Compound & System & Functional & Remark & Barrier to migrate 10 Å from its lowest site [eV] \\
\hline
amorphous SnO2 with one added Co atom & q = +2, cell-to-cell mean & r²SCAN+rVV10 on r²SCAN geometries & not checked against measurements; a learned potential made the glass; a lower path may be missing & 2.63 \\